Calculated properties

| Compound | Symmetry | Case | Functional | Adsorption energy of atomic hydrogen at the GGA-RPBE level [eV] |
|---|---|---|---|---|
| tetragonal Sc$_{2}$BC$_{2}$ (001) | I4/mmm, no. 139 | slab: large | RPBE | 0.00 |
| ε-Ni$_{3}$N (0001) | - | - | RPBE | -0.76 |